Calculated properties

r2SCAN+rVV10 run on InScTe3 (R3m) finished: ρ = 5.46 g cm⁻³, energy above the convex hull of competing phases = 12 meV atom⁻¹, E_coh per atom = 3.79 eV atom⁻¹
r2SCAN+U run on CuGeO3 (P2_1/c) finished: modulus of rigidity = 74 GPa, Young's modulus = 194 GPa
DFT-r2SCAN run on CCuV2 (P6_3/mmc) finished: lowest principal value of ρe-ph at 300 K from r2SCAN with any correction for spin-orbit interaction = 28.37 μΩ cm
Boltzmann equation in r2SCAN run on BaLa2O5Pt (P4/mbm) finished: Wigner coherence term as a fraction of the total lattice thermal conductivity at 300 K (r2SCAN, Boltzmann transport) = 17.00 %, ratio of κL in the most conductive direction to that in the least conductive at 300 K (Boltzmann transport, r²SCAN) = 1.12, minimum over directions of the lattice thermal conductivity κl at 300 K from r2SCAN Boltzmann transport = 2.46 W/(m K), mean relative phonon linewidth at 300 K (BTE, r2SCAN) = 3.10 %, κl,avg at T = 300 K (r²SCAN) = 2.56 W/(m K)
DFT-PBEsol run on CuSiY (P6_3/mmc) finished: ρ = 5.55 g cm⁻³, energy above the convex hull of competing phases = -45 meV atom⁻¹, D(EF) = 0.44 per eV per atom
r2SCAN+rVV10 run on AgCdO4V (Pnma) finished: B0 = 111 GPa
r2SCAN+rVV10 run on Ag2S3Te (Cc) finished: ρ = 5.39 g cm⁻³, energy above the convex hull of competing phases = -5 meV atom⁻¹, E_coh per atom = 3.10 eV atom⁻¹
DFT-HSE06 run on InMg2N (P6_3/mmc) finished: ρ = 4.31 g cm⁻³, energy above the convex hull of competing phases = 51 meV atom⁻¹